Calculated properties

rhombohedral TlBO3 in No. 167 was studied in HSE06 hybrid DFT, where its calculated band gap equals 2.31 eV.